At the r2SCAN level, a substitutional silicon impurity at the oxygen site (Si(O)) in hafnium zirconate (HfZrO4) in P-1 (at the 2i position of the ordered alloy, a site surrounded by 1 Hf, 2 Zr and 1 O atoms at 2.20 Å on average) (remark: this charge state isn't settled) shows a r_min(Si–Hf), charge state q = -4 of 2.43 Å and a Si dopant offset from the lattice site at q = -4 of 1.33 Å.